Computed values

| compound | space group | case | theory | remark | refractive index at 193 nm |
|---|---|---|---|---|---|
| LuYH2O2S2 | #6 | biaxially strained by +2.4% in the (001) plane | PBEsol | doubtful | 2.151 |